Calculated properties

According to LAK on r2SCAN geometries, an O atom (bonded to 4 In; 2.37 Å from the defect) at an O vacancy holding two H (charge +2; as one H on metal and a hydroxyl; the missing O was bonded to 2 In and 2 Ga; nearest metals Ga at 2.0 Å, In at 2.2 Å, Ga at 2.2 Å, In at 2.7 Å and Ga at 3.4 Å) in indium gallium oxide (amorphous, 3 In per 1 Ga) (remark: such values missed their lab check; a learned potential made the glass) has a ¹⁷O quadrupolar coupling constant C_Q of 1.71 MHz. According to LAK on r2SCAN geometries, an O atom (bonded to 1 Ga and 3 Zn at 1.94 to 2.11 Å) in amorphous InGaZnO₄ cooled from the melt at 270 K/ps (defect-free, quenched sample 7) (remark: such values missed their lab check; a learned potential made the glass) has a ¹⁷O quadrupolar coupling constant C_Q of -2.33 MHz. According to r2SCAN+rVV10, BCl₃ on the clean wurtzite ZnO(101̄0) surface (coverage 0.75 per nm², intact) (remark: not checked against measurements; at best metastable, as a reacted form is lower in r2SCAN+rVV10) has an E_ads (negative for stable adsorption) of -2.63 eV. At the HSE06 on r2SCAN geometries level, an O atom (bonded to 3 In and 1 Zn at 2.03 to 2.23 Å) in amorphous In-Zn oxide (In:Zn = 2:1) (defect-free, quenched sample 2) (remark: such values missed their lab check; a learned potential made the glass) shows a ¹⁷O quadrupolar coupling constant C_Q of 3.18 MHz. According to rev-vdW-DF2, Ir in place of one Co atom 0.7 Å below the Si-terminated CoSi2(111) surface (remark: this method missed its lab check on pure metals; the thin clean slab is slightly more stable with its upper planes slid) has a substitution energy of Ir for Co relative to solid Ir and ferromagnetic bulk Co of -0.21 eV and a segregation energy relative to the equivalent site 3.8 Å below the surface (negative if this site is favored) of -0.39 eV. At the r2SCAN+rVV10 level, one Li atom on free-standing monolayer 1H-WSe2 with one W vacancy (remark: this method missed its lab check) shows an E_bind at the most favourable binding site, free-atom reference, positive when bound of 4.09 eV, a transition-state energy for penetration relative to the free atom of -3.14 eV, a most favourable site energy per Li atom relative to bulk Li of -2.47 eV, a relative energy of the pass-through transition state (zero: Li atom in its bulk) of -1.52 eV, a ΔE_min (ref. adatom on pristine sheet) of -2.89 eV and an energy at the through-sheet saddle point with respect to an adatom on the defect-free sheet of -1.94 eV. According to RPBE+D4, interstitial N at the coincidence interface of Al3Sc(111) with two sheets of graphene (one solute atom per 0.87 nm², matched at 3:16 surface cells, rotated by 30°, graphene strained by 1.8% and 1.8%) (remark: the same calculation in r2SCAN missed its lab check; an idealized interface, with no sites tried inside the graphene) has a ΔW_sep per solute atom (Rice-Wang), solute on the Al₃Sc fracture surface, negative for embrittlement of 0.00 eV. At the r2SCAN+rVV10 level, Al-doped polar orthorhombic HfO₂ (Pca2₁) with Al on 6.25% of cation sites and charge-compensating vacancies on 1.56% of O sites ((111) film at +2% biaxial strain, one quasi-random Hf30Al2O63 cell, lowest unconstrained path found for polarization reversal in 32 formula units) shows a volume per cation site (TS) of 33.58 Å^3 and a theoretical band gap (at the transition state) of 4.38 eV. According to r2SCAN+rVV10, MoOCl₄ on NH-covered TiN(111) (θ = 1 ML NH, next-layer N sites) (coverage 1.08 per nm², intact) (remark: not checked against measurements; an idealized termination) has an E_ads (negative for stable adsorption) of -2.89 eV. At the r2SCAN molecular dynamics level, the recoil ejection of O from the surface of ZrO₂(1̄11) (monoclinic, clean surface) (kick along the outward normal to the O atom, which has 3 O-Zr bonds to the surface and lies 0.45 Å below the highest atom, 1.33 nm² cell at 0 K) (remark: not checked against measurements) shows an estimated outward kinetic energy of the ejected O atom after a recoil of 10.53 eV of 0.38 eV and an estimated outward kinetic energy of the ejected O atom after a recoil of 13.45 eV of 3.51 eV. According to scalar-relativistic ωB97M-V, an isolated neutral Co–Pt atom pair (lowest electronic state found, spin-unrestricted) (remark: unlike r2SCAN's) has a N↑ − N↓ at 0.6 Å separation of 3. At the RPBE on r2SCAN geometries level, the point defect Pt_N in ZrN (space group Fm3̄m) (remark: not checked against measurements) shows a dissolution energy of Pt with bulk Pt and N₂ as reference states of 4.93 eV. At the ωB97M-V/C-PCM//B3LYP-D4 level, the oxidative reaction of CH3C(O)OOH with the Si–H bond of Si(SiH₃)(OH)₂–H (a molecular model of silicon) in aqueous medium (3 further explicit waters, etchant at 1 mol/L, an alternative to the lowest path found, one-step oxidation) (remark: this method missed its lab check; probably too high, as this functional overestimates saddles with a long O-O bond) shows a largest free energy barrier at 25 °C measured from the reactants or any preceding minimum of 125.3 kJ mol⁻¹. According to GGA-PBEsol, Si on Cu's site at the 1/2⟨110⟩ 60° dislocation in Cu (space group Fm-3m) (Burgers vector 1/2⟨110⟩, line along ⟨110⟩, glide plane (111), one defect per 7.6 Å of line) (remark: the same calculation in r2SCAN missed its lab check) has a segregation energy to the dislocation, sign chosen so that positive means attraction of 0.14 eV. According to binary-encounter-Bethe (BEB) theory on Hartree-Fock orbitals with an ωB97M-V threshold, gaseous WOCl4(AsH3) (name: (arsine)tetrachlorooxotungsten) (remark: not checked against measurements; Hartree-Fock's electronic state may differ from DFT's) has a total ionization cross section at an incident electron energy of 12 eV of 0.256 Å², a total ionization cross section at an incident electron energy of 15 eV of 2.00 Å², a total ionization cross section at an incident electron energy of 20 eV of 7.06 Å², a total ionization cross section at an incident electron energy of 30 eV of 14.1 Å², a total ionization cross section at an incident electron energy of 50 eV of 19.9 Å² and a total ionization cross section at an incident electron energy of 70 eV of 21.1 Å². At the ωB97X-D3(BJ) level, gaseous RuOCl⁻ (quintet, anion of: chlorooxoruthenium) shows a Ru–O distance of 1.755 Å, a Ru–Cl distance of 2.419 Å and a θ(Cl–Ru–O) of 180 deg. At the optB88-vdW//rev-vdW-DF2 level, CH₃C adsorbed on Ni(111) (0.85 nm² cell) (remark: not checked against measurements; a forced packing, past saturation) shows a mean energy of formation per adsorbate from CH₄(g) and H₂(g) at 11.8 per nm² of 2.31 eV and a mean energy of formation per adsorbate from CH₄(g) and H₂(g) at 13.0 per nm² of 2.89 eV. According to rev-vdW-DF2, the reaction Rh(cod)* + O* → Rh* + cyclo[CH(O)CH2CH2CHCHCH2CH2CH]* on Rh(211) (cod: 1,5-cyclooctadiene) (remark: this method puts whole depositions too far uphill) has a ΔE_rxn (species adsorbed separately) of 0.94 eV. According to ωB97M-V//PBE0-D3(BJ) in PySCF, the gas-phase reaction Ni(CH2CHCH2)2 → Ni + CH2CHCH2CH2CHCH2 (remark: not checked against measurements; unsure, as CCSD(T) disagrees; a ground state's spin is unsure) has a ΔH_298K of reaction of 243.9 kJ mol⁻¹. At the r2SCAN on HSE06 geometries level, the (F_O–F_O) defect complex in alpha-quartz SiO₂ (charge -1, spin 1/2, about C1 symmetry, nucleus: Si with 1 F at 1.65 Å, 2 O at 1.70 Å and 1 Si at 2.35 Å, part of the defect and with the most spin) (remark: this charge is never the stable one) shows a Voronoi atomic spin population ρ of 0.433 electrons. At the DFT-LDA level, an antiparallel bilayer of CdI2-type PbCl2 on InSe sliding from AbbA BaC to AbbA CbA stacking (sites lettered from the bottom, anions in capitals, strained to a common lattice) (remark: not checked against measurements) shows an a-axis lattice constant of 4.011 Å, a change in the electrostatic potential jump, upper minus lower vacuum of 51.1 mV, a switchable 2D sheet polarization (half the size of the change in dipole per area normal to the plane) of 0.226 pC/m, a sliding barrier (out of AbbA BaC stacking) of 19.08 meV per unit cell, a sliding barrier per area (out of AbbA BaC stacking) of 1.370 meV/Å² and a sliding barrier (out of AbbA CbA stacking) of 18.30 meV per unit cell. According to r2SCAN with a full core hole, an O atom (neighbours Ga at 1.86 Å (which has 4 O), Zn at 1.96 Å (4 O), In at 2.22 Å (6 O), In at 2.41 Å (6 O)) in amorphous 5:1:3 indium-gallium-zinc oxide (defect-free, quenched sample 4, 1 eV broadening, energy scale calibrated to ZnO's measured peak) (remark: such values missed their lab check; a learned potential made the glass) has a rising-edge energy at 0.25 Mb in the O K-edge absorption spectrum of 532.34 eV, a centroid energy of the O K-edge absorption spectrum between 528 and 548 eV of 538.37 eV, a position of the 1st of 2 absorption peaks at the O K edge of 534.6 eV and an O K-edge photoabsorption peak location (no. 2 of 2) of 537.9 eV. According to r2SCAN ΔSCF, the (C_O–C_O) defect complex in corundum (Al₂O₃) (charge +2, atom: Al with 4 O at 1.73 to 2.16 Å and 2 C at 2.06 to 2.07 Å, 2.1 Å from the defect) (remark: such values missed their lab check, which had only other elements) has an Al 2p XPS chemical shift relative to the defect-free host of 0.98 eV, an initial-state contribution to the Al 2p core-level shift relative to the perfect crystal of 1.13 eV and a ΔE_B(Al 2p) due to final-state effects (vs. the pristine host) of -0.15 eV. At the RPBE//rev-vdW-DF2 level, *CH₃Br → *CH₃ + *Br on Al₃Ti(110) (Al-terminated) (remark: not checked against measurements) shows a ΔE_rxn (species adsorbed separately) of -1.34 eV.